Computed values

At the DFT-PBEsol level, the Au adatom on Au-terminated fluorite AuAl2(100) (ideal cut, lowest-energy termination) (remark: not checked against measurements; its lowest form is Al vacancy plus Al adatom plus Au adatom; this ideal face wouldn't be stable in equilibrium) shows an effective formation energy (against the bulk, stoichiometric crystal at 300 °C) of -0.10 eV.
According to DFT-HSE06, an oxygen–hafnium divacancy (V_{O}–V_{Hf}) in monoclinic ordered Hf₀.₅Zr₀.₅O₂ (Pc) (polar orthorhombic phase, Hf and Zr in alternate (001) planes, charge -1, spin 1/2, on the O site with 2 Hf and 1 Zr at a mean 2.11 Å, about C1 symmetry, nucleus: Hf with 8 O at 2.05 to 2.70 Å, 2.7 Å from the atom with the most spin) (remark: this charge is never the stable one; the isotropic part lacks core polarization) has an isotropic ¹⁷⁷Hf hyperfine coupling a of -8.51 MHz and an axial ¹⁷⁷Hf hyperfine coupling b (A∥ = a + 2b) of -0.42 MHz.